HSE06 run on 4H-silicon carbide, Al_Si–V_C pair, ground-state structure at each charge state q (remark: the spin is unsure; not checked against measurements) finished: ΔEf (q = -1, EF = E_VBM) at a hydrostatic volume change ΔV/V0 = -1.5% = 12 meV, ΔEf (q = -1, EF = E_VBM) at a hydrostatic volume change ΔV/V0 = +1.5% = -23 meV, formation energy at -2% (001) biaxial strain relative to the unstrained crystal, charge state -1, Fermi level at the valence band maximum = -414 meV, formation energy at +2% (001) biaxial strain relative to the unstrained crystal, charge state -1, Fermi level at the valence band maximum = 26 meV, change in defect formation energy at -1% strain under uniaxial stress along [100] for charge state -1, most favorable orientation, Fermi level at the VBM = -189 meV, change in defect formation energy at +1% strain under uniaxial stress along [100] for charge state -1, most favorable orientation, Fermi level at the VBM = -39 meV